Calculated properties

Q: What does r2SCAN+SOC give for MgTiIrAl [F-43m, No. 216]?
A: The energy of formation is -0.73 eV per atom.

Task: estimate the HSE12s+SOC result for Rh3Ga2Al2 [R-3m, No. 166].
Answer: density of states within about 0.4 eV of the Fermi level 0.347 states/eV per atom

Task: estimate the HSE06+D3(BJ) result for a sheet of In7GaSe5S3 [Pm] (1 layer).
Answer: computed smallest direct gap 2.500 eV and hole mass (harmonic mean over directions) 4.352 m_e

Q: What does PBEsol+SOC give for the (0001) surface of Pd3Cu [P6_3/mmc, No. 194] (8.9 Å film)?
A: The density of states within about 0.2 eV of the Fermi level is 1.257 states/eV per atom.

Q: What does HISS give for an atomically thin sheet of ordered Hf0.5Zr0.5S0.5Se1.5 (remark: doubtful)?
A: The electron affinity is 4.96 eV.

Q: What does DFT-r2SCAN give for Ag2GeS3 [Cc, No. 9]?
A: The mean distance from Ag to its 4 nearest neighbours is 2.554 Å.

Q: What does vdW-DF-cx give for the (001) surface of AuAg [Pmma, No. 51] (15.0 Å film) (remark: doubtful)?
A: The density of states within about 0.2 eV of the Fermi level is 0.280 states/eV per atom.

Task: estimate the PBEsol+DMFT result for the (110) surface of TaNb2Al [P4/mmm, No. 123] (4.8 Å film).
Answer: largest lasting moment of a d shell in the paramagnet 0.167 μB, largest instantaneous moment of a d shell 1.765 μB and mass enhancement of the quasiparticles 1.078

Task: estimate the DFT-r2SCAN result for the (10-10) surface of Sc6PtSe2 [P-62m] (19.4 Å film).
Answer: surface energy 0.71 J/m²

Q: What does DFT-r2SCAN give for Al substituting for Sn in SnSe [I4/m] (1 in 12)?
A: The mean distance from the doped site to its 4 nearest neighbours is 2.422 Å and the change in volume per atom is -3.673 %.

Q: What does DFT-PBEsol give for the (101) surface of V6Ga2C [I4/mmm, No. 139] (13.2 Å film)?
A: The computed band gap is 0.00 eV.

Q: What does DFT-HSE06 give for ordered Cd0.8Zn0.2O [R3m, No. 160]?
A: The mean electron mass is 0.17 electron masses.

Q: What does DFT-HSE06 give for a neutral Sc interstitial in Mg2ScSbO6 [R3] (40-atom cell)?
A: The computed widest gap near the Fermi level is 2.783 eV and the computed gap between filled and empty levels is 0.000 eV.

Q: What does DFT-HSE06 give for ordered ZnAl0.75In0.25NO [P1, No. 1]?
A: The computed band gap is 2.92 eV.

Q: What does DFT (LDA) give for the (11-20) surface of SrIrCoO6 [P312, No. 149] (7.6 Å film) (remark: doubtful: it includes the strain energy of another functional's geometry)?
A: The surface energy is 1.43 J/m².

Task: estimate the DFT-HSE06 result for Cd2Hg4SeS5 [P1, No. 1] (remark: doubtful: it includes the strain energy of another functional's geometry).
Answer: energy of mixing from CdHg2Se3 and CdHg2S3 in the Cc structure 4.624 meV/atom

Task: estimate the N12 result for Pd8InSn2 [Immm, No. 71] (remark: doubtful: it includes the strain energy of another functional's geometry).
Answer: energy of formation -0.54 eV per atom

Task: estimate the DFT-PBEsol result for a neutral Si vacancy (next to 2 Ge and 2 Si) in Ge3Si5 [P-4m2] (32-atom cell, Ge-rich).
Answer: defect formation energy 2.91 eV

Task: estimate the DFT-HSE06 result for a neutral In-on-Sr antisite (17-fold site) in Sr3Ag2In9 [C2/m] (28-atom cell).
Answer: density of states within about 0.4 eV of the Fermi level 0.260 states/eV per atom

Q: What does HSE12s give for the (010) surface of PdAu2Sn4 [C2/m, No. 12] (6.3 Å film) (remark: doubtful: it includes the strain energy of another functional's geometry)?
A: The surface energy is 0.75 J/m².

Q: What does PET-OMat-S (machine-learned potential) give for V2RhC [P63/mmc]?
A: The volume is 11.6 Å³ per atom.

Task: estimate the r2SCAN+rVV10 result for the (100) surface of Rh3Sn4 [C2/m, No. 12] (12.5 Å film).
Answer: work function 4.35 eV

Q: What does DFT (LDA) give for a neutral P vacancy defect (site 4 of 4) in ordered Ga0.125Al0.875P0.5As0.5 [P1, No. 1] (32-atom cell) (remark: doubtful)?
A: The net spin moment of the cell is 0.292 μB and the largest spin moment on one atom is 0.031 μB.

Q: What does DFT (LDA) give for an Ag atom occupying a Sn lattice site in Pb3SnSe2Te2 [P4mm, No. 99] (1 in 4) (remark: doubtful: it includes the strain energy of another functional's geometry)?
A: The substitution energy is 0.88 eV.

Task: estimate the r2SCAN+SOC result for the (0001) surface of Mg3YCu3 [P63/m] (10.9 Å film).
Answer: computed band gap 0.00 eV

Task: estimate the HISS result for the (110) surface of Hf3ZrCo2 [Pmc21] (7.6 Å film).
Answer: density of states within about 0.2 eV of the Fermi level 0.538 states/eV per atom

Task: estimate the r2SCAN+rVV10 result for a S atom occupying a Te lattice site in SbTeBr [P3m1, No. 156] (1 in 9) (remark: doubtful: it includes the strain energy of another functional's geometry).
Answer: substitution energy -0.09 eV

Task: estimate the MS0 result for ordered ScGa0.5Al0.5O3 [R-3, No. 148] (remark: doubtful).
Answer: mean electron mass 1.90 electron masses

Q: What does PBEsol+DMFT give for MgMnP [P4/nmm, No. 129]?
A: The largest lasting moment of a d shell in the paramagnet is 2.352 μB and the largest instantaneous moment of a d shell is 2.826 μB.

Task: estimate the DFT-r2SCAN result for the (110) surface of Fe4Rh5Zn [P4/mmm, No. 123] (4.2 Å film).
Answer: surface energy 2.10 J/m²

Task: estimate the DFT-r2SCAN result for Ti3Nb2CN4 [I4mm, No. 107].
Answer: density of states within about 0.4 eV of the Fermi level 0.390 states/eV per atom

Q: What does DFT (LDA) give for the (11-20) surface of Al2BPAs2 [P3m1] (7.5 Å film)?
A: The electron affinity is 4.67 eV.